Calculated properties

SrMgAu5 (I-4m2), (100) surface, 14.3 Å film | HSE12 | work function 4.30 eV
TaNb2C2 (R-3m, no. 166), (11-20) surface plane, t_film = 9.4 Å | r2SCAN+SOC | work function 3.41 eV
PdNb2S3Se3 (Cm, no. 8), ultrathin sheet, number of layers: 1 | r2SCAN+D3(BJ) (remark: doubtful) | work function 5.30 eV
V5Au (Cmmm, no. 65), (100) surface plane, t_film = 4.4 Å | HSE | work function 4.48 eV
YTi2S4I (P4/mmm), (101) surface, 4.1 Å film | r²SCAN | work function 4.54 eV
CuCrS2 (R3m, no. 160), (11-20) surface plane, t_film = 3.5 Å | AM05 | work function 4.74 eV
MgSc4Ag (P4/mmm, no. 123), (101) surface plane, t_film = 12.6 Å | r²SCAN | work function 3.16 eV
Ti8ZnSb2 (C2/m), (001) surface, 12.7 Å film | HSE | work function 3.79 eV
SrCa3Zn (Cm), (010) surface, 4.1 Å film | GGA-PBEsol | work function 2.65 eV
ordered Sr1.5Ca0.5Zn (P4/mmm, no. 123), (110) surface plane, t_film = 8.2 Å | r²SCAN | work function 2.73 eV
ordered HfS1.5Te0.5, Sb(Te) center in a sheet, substitution level 1/6 | r2SCAN+SOC | work function 5.18 eV
Ti5Rh4Pt (P4/mmm, no. 123), (110) surface plane, t_film = 6.1 Å | r²SCAN | work function 4.37 eV
LiFePb2O6, slab cut parallel to the (010) plane, thickness t ≈ 8 Å (ordered-cell indices), Zr substitution at the outermost Pb sites | HSE (remark: doubtful: the run may have ended in a false, metastable or unconverged electronic or spin state) | work function 5.32 eV
Au3Ag4In2 (C2/m), (100) surface, 8.8 Å film | LDA | work function 4.37 eV
BaRhAg2In4 (R-3m, no. 166), (11-20) surface plane, t_film = 4.6 Å | r²SCAN | work function 3.57 eV
HfSe3, V(Hf)⁰ center in a sheet, 32 atoms per supercell | TM (remark: doubtful) | work function 5.42 eV
Zr2TiSnTe8 (P2/m, no. 10), ultrathin sheet, 2 layers thick | HISS (remark: doubtful) | work function 5.50 eV
HfZrCuSi4 (Cmcm, no. 63), (001) surface plane, t_film = 3.7 Å | GGA-PBEsol | work function 4.36 eV
CuSe2, slab cut parallel to the (10-10) plane, about 10 Å thick, with tellurium in place of the outermost selenium | N12 | work function 4.40 eV
Ti3Cu (P4/mmm), (110) surface, 4.0 Å film | r2SCAN+rVV10 | work function 4.17 eV
Au3In3Sb (R-3, no. 148), (10-11) surface plane, t_film = 13.2 Å | HSEsol | work function 4.30 eV
YNi4ZnSn2 (R-3m, no. 166), (11-20) surface plane, t_film = 4.2 Å | GGA-PBEsol | work function 4.33 eV
W2MoSiC4 (P3m1, no. 156), (11-20) surface plane, t_film = 6.2 Å | r2SCAN+SOC (remark: doubtful: the cells may differ in a second way, such as a distortion that only some of them made, so their differences needn't come from the stated change) | work function 4.62 eV
Ti2In5, slab cut parallel to the (100) plane, about 10 Å thick, with cadmium in place of the outermost indium | HSE12s (remark: doubtful) | work function 3.69 eV